Computed values

Task: estimate the r²SCAN result for KFeSe<sub>2</sub> [C2/c] (biaxially strained by +1.5% in the (001) plane).
Answer: distance from K to its farthest first-shell neighbor 3.634 Å and strain along the (001) plane normal -0.499 %

Q: What does r²SCAN give for K<sub>2</sub>NbCl<sub>2</sub>Br<sub>4</sub> [C2/m] (P = 1 GPa)?
A: The distance from K to its farthest first-shell neighbor is 3.660 Å and the volume change is -5.376 %.

Task: estimate the PBEsol result for K<sub>2</sub>S<sub>3</sub> [Cmc2<sub>1</sub>] (+1.6% [100] uniaxial strain).
Answer: distance from K to its farthest first-shell neighbor 3.574 Å and mean transverse strain ε<sub>trans</sub> -0.459 %

Q: What does PBEsol give for KU<sub>2</sub>Te<sub>6</sub> [Immm] (+0.75% [001] uniaxial strain)?
A: The distance from K to its farthest first-shell neighbor is 3.584 Å and the mean transverse strain ε<sub>trans</sub> is -0.137 %.

Task: estimate the PBEsol result for KNaPuCl<sub>6</sub> [Cm] (biaxially strained by +1% in the (001) plane).
Answer: distance from K to its farthest first-shell neighbor 3.176 Å and strain along the (001) plane normal -0.806 %